Calculated properties

Crystal, Functional, Result
Pnma Nb2C(100) on Pmc21 ScAlN2(100) [wurtzite (11-20)], r2SCAN+rVV10, d_min (film–substrate) 2.11 Å; interface dipole barrier -0.483 eV
Ag(111) [Fm-3m] deposited on Ag2BaSnSe4(001) [I222], r2SCAN+rVV10, d_min (film–substrate) 2.63 Å; interface dipole barrier -0.133 eV
Ti6Ge5(010) [Ibam] deposited on SeO2(100) [P4_2/mbc], r2SCAN+rVV10, d_min (film–substrate) 1.83 Å; interface dipole barrier -2.67 eV
RuS2(100) [Pa-3] deposited on Cu3TaSe4(100) [P-43m], r2SCAN+rVV10, d_min (film–substrate) 2.27 Å
P63/mmc Ti2AlC(0001) on P3121 Te(10-10), r2SCAN+rVV10, d_min (film–substrate) 2.59 Å; interface dipole barrier 0.207 eV
"Tb(0001) [P6_3/mmc] deposited on Zn2SnO4(011) [Imma] [spinel (111)], lattice match 2", r2SCAN+rVV10, d_min (film–substrate) 2.14 Å; interface dipole barrier -2.92 eV
Pd13Te3(100) [Fd-3m] deposited on BeTe(100) [F-43m], r2SCAN+rVV10, d_min (film–substrate) 2.17 Å; interface dipole barrier -0.246 eV
YSi2(001) [I4_1/amd] deposited on CuScS2(11-20) [P3m1], r2SCAN+rVV10, d_min (film–substrate) 2.19 Å; interface dipole barrier 0.0521 eV
ScPd3(110) [Pm-3m] deposited on ZnAl2O4(110) [Fd-3m], r2SCAN+rVV10, d_min (film–substrate) 1.99 Å; interface dipole barrier -0.863 eV
"ScRh3(100) [Pm-3m] deposited on FeAs2(101) [Pnnm], lattice match 2", r2SCAN+rVV10, d_min (film–substrate) 2.28 Å; interface dipole barrier 0.346 eV
ZrRu(110) [Pm-3m] deposited on Gd2O3(110) [Ia-3], r2SCAN+rVV10, d_min (film–substrate) 2.11 Å; interface dipole barrier 2.65 eV
HoAs(100) [Fm-3m] deposited on Ba5Sb4(100) [Cmce], r2SCAN+rVV10, d_min (film–substrate) 2.61 Å; interface dipole barrier 0.160 eV
Cd(0001) [P6_3/mmc] deposited on ThO2(111) [Fm-3m], r2SCAN+rVV10, d_min (film–substrate) 2.33 Å; interface dipole barrier 0.533 eV
C(110) [Fd-3m] deposited on InGaAs2(100) [P-4m2] [zincblende (110)], r2SCAN+rVV10, d_min (film–substrate) 2.00 Å
Pm-3m ZrRu(110) on P-3m1 HfS2(0001), r2SCAN+rVV10, d_min (film–substrate) 2.37 Å; interface dipole barrier -0.787 eV
Ag(100) [Fm-3m] deposited on ThOSe(001) [P4/nmm], r2SCAN+rVV10, d_min (film–substrate) 3.01 Å; interface dipole barrier -0.421 eV
SrCuAs(10-10) [P6_3/mmc] deposited on Si(100) [Fd-3m], r2SCAN+rVV10, d_min (film–substrate) 2.30 Å; interface dipole barrier -1.15 eV
TiAlN2(001) [P4/mmm] [rock salt (100)] deposited on Mg2Si(111) [Fm-3m], r2SCAN+rVV10, d_min (film–substrate) 2.24 Å; interface dipole barrier -1.09 eV
Fe(111) [Im-3m] deposited on K2PdCl6(111) [Fm-3m], r2SCAN+rVV10, d_min (film–substrate) 2.28 Å; interface dipole barrier -2.17 eV
Sn(100) [I4_1/amd] deposited on Ta2O5(100) [C2/c], r2SCAN+rVV10, d_min (film–substrate) 2.74 Å; interface dipole barrier -0.376 eV
TaO2(110) [P4_2/mnm] deposited on InP(110) [F-43m], r2SCAN+rVV10, d_min (film–substrate) 1.71 Å; interface dipole barrier -0.267 eV
Nb4AlC3(0001) [P6_3/mmc] deposited on BaGeO3(001) [P2_12_12_1], r2SCAN+rVV10, d_min (film–substrate) 1.85 Å; interface dipole barrier 2.80 eV
NdGa2(0001) [P6/mmm] deposited on Bi2Te2S(0001) [R-3m], r2SCAN+rVV10, d_min (film–substrate) 3.22 Å; interface dipole barrier -0.424 eV
ZrTe2(0001) [P-3m1] deposited on CsPbCl3(100) [Pm-3m], r2SCAN+rVV10, d_min (film–substrate) 3.41 Å; interface dipole barrier -0.00418 eV